First-principles data

When W4Ta3Zr [Im-3m, #229] (partner: Zn(0001)) is calculated with r2SCAN+rVV10, the adhesion energy per unit area on Zn(0001) calculated with r2SCAN+rVV10 is 3.48 J m-2 and the adhesion-to-cohesion ratio for contact with zinc (0001) at the r²SCAN-rVV10 level is 2.93.